Simulation summary

formula	space group	method	remark	average electron effective mass [m_0]
SrCaMgP2	Cmc21	GGA-PBEsol	-	0.33
LaLuCu2O2S2	P4mm	mBJ	doubtful	1.06
NaBiS₂	R3m	TASK	-	0.32
Ba3P2O2Se6	P-3m1	r²SCAN+rVV10	-	0.40